DFT results

## nitrogen substituting for oxygen in amorphous indium gallium oxide with In:Ga = 3:1, O site originally coordinated by two Ga at 1.89 and 1.98 Å and two In at 2.15 and 2.45 Å
HSE06 (relaxed in HSE06) results
remark: a learned potential made the glass; not checked against measurements, and a related check on crystals missed; one site in one model
effective electron–electron correlation energy U: -0.81 eV

## interstitial C defect in the near-interface region of a SiO2/4H-SiC(11-20) stack, within the a-SiO2 film, 2.2 Å away from interface no. 1, (1 O, 1 Si)-coordinated at net charge +2, (1 O, 2 Si)-coordinated at net charge -2
HISS results
remark: one site in one model; includes a wider rearrangement of the stack; not converged with the cell's size; the same calculation in HSE06 missed its lab check
effective U for charge state -1: 1.04 eV

## O interstitial in an amorphous In-Ga mixed oxide (In:Ga = 2:1 by moles of metal), site relaxing to an O–O peroxide dimer in the 0 charge state, with neighbors Ga at 1.86 Å and In at 2.17 Å on one end, two In at 2.22 and 2.52 Å on the other
r2SCAN results
remark: a learned potential made the glass; not checked against measurements, and a related check on crystals missed; a single hole may be bound too weakly; one site in one model; includes a lasting rearrangement of the glass; a lower form of another sort isn't counted; the holes would rather be in the valence band
effective electron–electron correlation energy U: -1.13 eV

## N on O's site in amorphous InGaZnO4 of low density (4.75 g/cm³), at an O site originally bonded to Ga at 1.86 Å, Zn at 1.96 Å, Zn at 2.00 Å, Zn at 2.07 Å
HISS results
remark: a learned potential made the glass; not checked against measurements, and a related check on crystals missed; a single hole may be bound too weakly; one site in one model
effective electron–electron correlation energy U: 0.38 eV

## interstitial H near the interface of Si3N4 on Si(001), 1.6 Å into the Si from interface 2, bonded to 2 Si at charge +1, bonded to 1 Si at charge -1
HISS results
remark: one site in one model; the same calculation in HSE06 missed its lab check
effective U for charge state 0: -0.13 eV

## molecular O2 trapped interstitially in an amorphous In/Ga/Zn oxide, In:Ga:Zn = 10:1:1, at a site beside a void where it rests at charge 0 as a triplet O2 molecule, with O bonded to In at 2.54 Å, and O bonded to Zn at 2.39 Å
HSE06 results
remark: a learned potential made the glass; not checked against measurements, and a related check on crystals missed; one site in one model
effective electron–electron correlation energy U: 0.58 eV

## self-trapped holes (a peroxide at charge +2) in amorphous In-Ga-Zn oxide (In:Ga:Zn = 4:2:3), on atoms within a few Å of an O site at the top of the valence band, originally bonded to Zn at 1.90 Å, In at 2.04 Å, In at 2.17 Å
HSE06 results
remark: a learned potential made the glass; not checked against measurements, and a related check on crystals missed; a single hole may be bound too weakly; one site in one model
effective electron–electron correlation energy U: -0.83 eV

## O vacancy close to the Ge(001)/Al2O3 interface, 3.4 Å into amorphous Al2O3 from interface 2, the lower (001) face of Ge against Al2O3, site bonded to 3 Al
HSE06 results
remark: one site in one model; a nearby site is lower; a lower state of another sort isn't counted; includes a wider rearrangement of the stack; not converged with the cell's size; a lower structure may be missing; this method missed its lab check
effective U for charge state +1: -0.35 eV

## hydrogen interstitial near the heterointerface of an amorphous Al2O3 film on amorphous InGa3Zn2O8, site in a-InGa3Zn2O8 at 5.5 Å from interface no. 2, bound to 1 O in the +1 state and to 2 Ga in the -1 state
TASK results
remark: one site in one model; the same calculation in HSE06 missed its lab check
effective U for charge state 0: -4.23 eV

## peroxide state of self-trapped holes (charge +2) in amorphous In-Ga oxide with cation ratio In:Ga = 1:5, within a few Å of an O site at EV, initially d(O–Ga) = 1.81, 1.98 Å and d(O–In) = 2.07 Å
HSE06 results
remark: a learned potential made the glass; not checked against measurements, and a related check on crystals missed; a single hole may be bound too weakly; one site in one model
effective electron–electron correlation energy U: -0.30 eV

## nitrogen substituting for oxygen in amorphous gallium zinc oxide with Ga:Zn = 1:1, in place of an O atom that had two Ga neighbors at 1.80 and 1.83 Å and one Zn neighbor at 1.95 Å
DD-PBE0 results
remark: a learned potential made the glass; not checked against measurements, and a related check on crystals missed; a single hole may be bound too weakly; one site in one model
effective electron–electron correlation energy U: 0.69 eV

## a Ga vacancy near the interface of Al2O3 on GaN(0001), 1.6 Å into the GaN from interface 2, the N face, (000-1), of GaN against Al2O3, at a site bonded to 4 N
r2SCAN results
remark: one site in one model; not converged with the cell's size; the same calculation in HSE06 missed its lab check
effective U for charge state -2: 0.62 eV